First-principles data

Co₂PtPd [Pmmm], -0.75% biaxial strain parallel to (001); DFT-LDA; density of electronic states g(E) within roughly 0.2 eV on either side of the Fermi level: 1.224 states/eV per atom; avg. Fermi velocity vF: 3.003 10⁵ m/s; spin polarisation near the Fermi level: -66.39 %; highest spin moment of any atom: 1.762 Bohr magnetons